First-principles data

## SiCl3 on Cu(111)
rev-vdW-DF2 results
minimum bond length from adsorbed-species silicon to surface copper: 2.25 Å
minimum bond length from adsorbed-species chlorine to surface copper: 2.64 Å
largest Cl-Si bond length inside the adsorbate: 2.15 Å